DFT results

r2SCAN+rVV10 predicts that PbTaNbO6 (Cm) has an energy of mixing from PbNb2O6 and PbTa2O6 in the C2/m structure of -1.060 meV/atom.